Simulation summary

Calculations on LiY6Mg22 [R3m] with DFT-r2SCAN yield a computed band gap Eg of 0.00 eV. Calculations on K5SbTe [P63/mmc] with HSE06+D3 yield a computed band gap Eg of 1.26 eV. With DFT-HSE06, we obtain for BeAl4B2O10 [P-1] a computed band gap Eg of 7.99 eV. Calculations on Ag12Ti5SnS18 [P3] with DFT-HSE06 yield a computed band gap Eg of 1.56 eV. With DFT-HSE06, we obtain for ordered CsMg4Sb0.375As2.625 [P4/mmm] a computed band gap Eg of 1.56 eV. Calculations on BiZn6IO12 [R-3] with DFT-HSE06 yield a computed band gap Eg of 2.37 eV. With r2SCAN+rVV10, we obtain for Ac3GeTe2I [I4122] a computed band gap Eg of 0.55 eV. With GW (G0W0 from r2SCAN), we obtain for diamond cubic elemental silicon [Fd-3m] a computed band gap Eg of 1.33 eV. In experiments on it, the band gap is 1.14 eV (undoped). Calculations on Hf3HgB4Bi [P3m1] with DFT-PBEsol yield a computed band gap Eg of 0.00 eV. Calculations on zircon-type bismuth orthovanadate with DD-r2SCANH with spin-orbit coupling yield a computed band gap Eg of 3.96 eV. With DFT-PBEsol, we obtain for Zr3Fe [I-42m] a computed band gap Eg of 0.00 eV. Calculations on B7AsO12 [P-1] with DFT-HSE06 yield a computed band gap Eg of 6.68 eV. With DFT-r2SCAN, we obtain for Co16Si15P [R3] a computed band gap Eg of 0.00 eV. With DFT-HSE06, we obtain for Tl2CaSe2 [R-3m] a computed band gap Eg of 1.36 eV. With DFT-HSE06, we obtain for Y3AlO6 [Cmc21] a computed band gap Eg of 6.07 eV. With DFT-HSE06, we obtain for LiScSiO4 [Pnma] a computed band gap Eg of 6.65 eV.